Task: estimate the r2SCAN result for interstitial O at the 90° Shockley partial in Si [Fd-3m] (Burgers vector 1/6⟨112⟩, line along ⟨110⟩, glide plane (111), core structure: glide set, with the single-period reconstruction, one defect per 15.4 Å of line) (remark: this method missed its lab check; may be wrong, to judge by measurements).
Answer: segregation energy to the dislocation for charge state 0, sign chosen so that positive means attraction 0.94 eV

Q: What does r2SCAN give for the Si vacancy at the Si-core 30° Shockley partial in the basal plane of C1 Si1 [P6_3mc] (4H polytype, Burgers vector 1/3⟨1-100⟩, line along ⟨11-20⟩, glide plane (0001), core structure: glide set, with its core atoms paired along the line, one defect per 12.3 Å of line) (remark: this method missed its lab check in Si; a neighbour fills the vacancy at the core or in the bulk)?
A: The binding energy to the dislocation (positive = attractive) at a Fermi level 0.44 eV above the VBM is 2.04 eV and the binding energy to the dislocation (positive = attractive) at a Fermi level 2.44 eV above the VBM is 2.59 eV.

Task: estimate the HSE06 on r2SCAN geometries result for interstitial Zn at the As core of the 30° Shockley partial in GaAs [F-43m] (Burgers vector 1/6⟨112⟩, line along ⟨110⟩, glide plane (111), core structure: glide set, with its core atoms paired along the line, one defect per 16.0 Å of line) (remark: the same calculation in r2SCAN missed its lab check in Si).
Answer: binding energy to the dislocation (positive = attractive) at a Fermi level 0.12 eV above the VBM 0.94 eV and binding energy to the dislocation (positive = attractive) at a Fermi level 0.93 eV above the VBM 2.27 eV